Simulation summary

Task: estimate the HSE06 result for oxygen vacancy occupied by one hydrogen atom in low-density amorphous InGaZnO4 (ρ = 5.24 g/cm³) (remark: a learned potential made the glass; not checked against measurements; leaves out levels buried in the valence band; some of its traps are shallow in r2SCAN, and may ionise in a larger cell).
Answer: std. dev. over sites of the occupied defect KS level, charge -1 0.38 eV